DFT results

Pd(111) with one Pd atom 4.5 Å below the surface replaced by Ge by rev-vdW-DF2 -> height of Ge above the clean surface's top atoms -4.50 Å, displacement of Ge from the lattice site 0.01 Å, distance from Ge to the nearest Pd 2.71 Å, Bader charge of Ge 0.57 e, largest displacement of a host atom 0.04 Å